Calculated properties

Crystal & Symmetry & Case & Functional & ²⁷Al quadrupolar coupling constant [MHz] & Integrated spin magnetization in the atom's Voronoi volume [electrons] \\
\hline
wurtzite aluminium nitride & P6₃mc, hexagonal & C-C pair (CN–CN), charge -1, spin 1/2, about Cs symmetry, nucleus: Al with 2 N at 1.89 Å and 2 C at 1.94 to 1.97 Å, 1.97 Å from the atom with the most spin & DD-PBE0 on HSE06 geometries & -4.29 & 0.037 \\
alpha-aluminum(III) oxide & R3̄c, rhombohedral & Ca substitutional on Al (CaAl), charge 0, spin 1/2, about C1 symmetry, nucleus: Al with 6 O at 1.85 to 1.97 Å, 2.85 Å from the atom with the most spin & PBEsol on HSE06 geometries & 1.21 & -0.003 \\